Simulation summary

## orthorhombic ScInS3 in Cmc2_1, orthorhombic
AMSET without the carriers' screening of phonons (r2SCAN's bands fitted to HSE06's, with spin-orbit coupling) results
AMSET electron drift mobility at T = 900 K: 3 cm²/Vs
n-type PF_max at 900 K calculated with AMSET: 10.1 μW/(cm K²)
AMSET thermopower at n = 10¹⁹ cm⁻³ and T = 900 K: -541 uV/K
peak n-type ZT at 900 K with an assumed lattice thermal conductivity: 0.71
second-best-axis μn at 900 K computed with AMSET: 5 cm²/Vs
1/τ_POP (electrons, pure crystal, 900 K): 432.1 per ps

## rhombohedral LuBiTe3 in R3m, rhombohedral
r2SCAN+rVV10 results
vdW-corrected r2SCAN phonon thermal conductivity κph in the direction of best heat conduction at 300 K: 2.9 W/(m K)